Simulation summary

r2SCAN meta-GGA run on (111) Heusler AlVFe2 surface, spin polarization neglected (remark: may be polar) finished: E_surf = 3.89 J m-2
r2SCAN meta-GGA run on (011) Zr3N surface [Pnma] finished: WF = 3.21 eV
r2SCAN meta-GGA run on VAl2MnS5 [Pm] finished: shear modulus of elasticity = 19 GPa, elastic modulus (E) = 47 GPa
r2SCAN meta-GGA run on TiZnSn6 [Pbcm] finished: formation enthalpy = -0.03 eV per atom
r²SCAN+rVV10 run on HfTiMnNiSi2 [P21/m], (10-1) surface finished: E_surf = 2.45 J m-2
r2SCAN meta-GGA run on (120) V2SiO4 surface [Imma] finished: WF = 3.69 eV
r2SCAN meta-GGA run on TlBiTe2 [R-3m] finished: volume per atom = 35.7 A^3/atom
r²SCAN+rVV10 run on (100) Bi3V surface [Pnma] finished: WF = 4.26 eV
r2SCAN meta-GGA run on CuHfO3 [P21] finished: volume per atom = 11.1 A^3/atom
r2SCAN meta-GGA run on RuSi2O6 [C2] finished: net magnetic moment μ = 0.00 μB per atom
r2SCAN meta-GGA run on NiMn2S4 [Fd-3m] finished: bulk modulus K = 77 GPa
r²SCAN+rVV10 run on Zn2Y2Se5 [I4/mmm] finished: formation enthalpy = -1.32 eV per atom
r²SCAN+U run on W3O8 [P-1] finished: formation enthalpy = -2.08 eV per atom; vs lab value: W3O8 (monoclinic): formation enthalpy = -2274 kJ/mol (298 K)
r2SCAN meta-GGA run on Ba2Ni3Ir5 [P6/mmm] finished: density = 11.18 g/cm3, E_compound − E_competing phases = 267 meV atom⁻¹, cohesive energy = 5.32 eV per atom, total density of states (TDOS) at E_F = 0.96 per eV per atom
r2SCAN meta-GGA run on Ga3ZrO6 [P21/c] finished: density = 5.88 g/cm3, E_compound − E_competing phases = 51 meV atom⁻¹, cohesive energy = 5.59 eV per atom
r²SCAN+U run on MnLi3O2F2 [Cc] finished: volume per atom = 8.6 A^3/atom
HSE06 hybrid DFT run on LiMnN [P4/nmm] finished: theoretical lowest direct bandgap = 1.95 eV
r²SCAN+U run on Mo3O5 [P2_1/c] finished: maximum atomic magnetic moment μ_max = 1.62 μ_B, volume magnetization μ_0M = 0.00 T
r2SCAN meta-GGA run on Ba6B41O13 [C2] finished: volume per atom = 10.0 A^3/atom
r²SCAN+U run on Cu4MgCo5O10 [Pm] finished: volume per atom = 10.1 A^3/atom
r²SCAN+rVV10 run on Be2ZnTe3 [P3_1] finished: volume per atom = 24.2 A^3/atom
r2SCAN meta-GGA run on Bi3RhCa3 [Cmce] finished: net magnetic moment μ = 0.00 μB per atom
HSE06 hybrid DFT run on Hf4ScAuBa6O18 [Immm] finished: theoretical band gap = 2.79 eV
r2SCAN meta-GGA run on Mn8La4GeSi3C4 [Pmm2] finished: volume per atom = 16.4 A^3/atom
PBEsol+DMFT at 600 K with a fixed double counting run on CoMn3ZrSc [Amm2] finished: magnetic-ion PDOS normalized to the total DOS at the poorer DMFT gap edge (0 when the gap is absent or determined by a wide band) = 0.00 %
a photovoltaic cell's simulation (drift-diffusion, with HSE06's gap and AMSET on r²SCAN's bands) run on MgCu2GeSe4 [I-4], light: sun, lifetime: 1, gap: HSE06, bands: semilocal finished: η_cell under solar irradiation = 17.5 %, open-circuit voltage under solar illumination = 0.66 V, short-circuit current per unit incident power under solar illumination = 346 mA/W, FF (solar illumination) = 76 %
HSE06 hybrid DFT run on CuOsO3 [R-3c] finished: maximum atomic magnetic moment μ_max = 1.19 μ_B, volume magnetization μ_0M = 0.00 T
r2SCAN meta-GGA run on Rh2CaSe4 [Pnma] finished: net magnetic moment μ = 0.00 μB per atom
r2SCAN meta-GGA run on PdGeO4 [I4_1md] finished: formation enthalpy = -1.12 eV per atom
r²SCAN+U run on MoMn2MgO6 [Pna2_1] finished: density = 4.71 g/cm3
r²SCAN+rVV10 run on SnPdFeGeS4 [Pc] finished: formation enthalpy = -0.47 eV per atom
r²SCAN+rVV10 run on GeTaSe4 [P21] finished: net magnetic moment μ = 0.00 μB per atom